Computed values

rVV10 run on C16H8F6O6S2 (space group #2), at a pressure of 1.5 GPa finished: computed band-gap energy = 1.71 eV
MACE-MPA-0 (machine-learned potential) run on Sn2Cu3Co3 (space group #47), ε_[010] = +1%, uniaxial finished: atomic volume = 13.5 A^3/atom
DFT-r2SCAN run on Ga3Ti (space group #221), fixed TiAl3 cell finished: mean density of states in a window of roughly ±0.2 eV centred on E_F = 0.539 states/eV per atom, average Fermi velocity = 5.811 10⁵ m/s
DD-r2SCANH run on AsGaCl6 (space group #148) finished: computed band-gap energy = 3.31 eV
DFT-PBEsol run on LuVO3 (space group Pnma) finished: magnetic moment per atom = 0.40 μB/atom
MACE-MPA-0 (machine-learned potential) run on MgNi7 (space group #225) finished: bulk elastic modulus = 161 GPa
DFT-HSE06 run on SnAg2BaSe4 (space group #82) (remark: doubtful: the cell's symmetry or starting geometry may have kept it from a lower structure) finished: computed band-gap energy = 0.00 eV; vs observed: SnAg2BaSe4 (orthorhombic, I222): band gap 1.42 eV
PET-OMat-S (machine-learned potential) run on LaLuAl2O6 (space group P-3m1), at 20 GPa finished: atomic volume = 11.3 A^3/atom
PET-OMat-S (machine-learned potential) run on Ag3RhLa4 (space group #25), -1.5% (100) biaxial strain finished: atomic volume = 27.6 A^3/atom
PET-OMat-S (machine-learned potential) run on Zn2HgMgS3Se (space group #8) finished: arithmetic mean of the Voigt and Reuss shear moduli = 22.28 GPa, Hill-averaged Young's modulus = 59.13 GPa, Hill-averaged Poisson ratio = 0.327, aggregate compressional wave velocity V_P = 4.289 km/s, transverse elastic wave velocity in the polycrystal = 2.175 km/s, Debye temperature (elastic) = 253.8 K
DFT (LDA) run on Na2SeO4 (space group #63), ε_[010] = -1.5%, uniaxial finished: electron effective mass m* = 0.52 m_e
DFT-r2SCAN run on TlAgRb2F6 (space group #12), ε_[100] = -1%, uniaxial (remark: doubtful) finished: directionally averaged hole effective mass (harmonic mean) = 1.963 m_e
DFT-HSE06 run on FeMnNbHf (space group #216) finished: mean density of states in a window of roughly ±0.2 eV centred on E_F = 0.240 states/eV per atom, average Fermi velocity = 4.427 10⁵ m/s
r2SCAN+SOC run on ScBi2SbTe6 (space group #6) (remark: doubtful: the gap is so narrow that the bands may be crossed or inverted) finished: computed minimum direct energy gap = 0.205 eV
DFT-HSE06 run on HgAuHf4C2 (space group #187) finished: mean density of states in a window of roughly ±0.2 eV centred on E_F = 0.404 states/eV per atom
DFT-r2SCAN run on LaAlF6 (space group Fm-3m), -1% uniaxial strain along [110] finished: strain energy = 0.246 meV per atom, σ (uniaxial, tension positive) = -0.442 GPa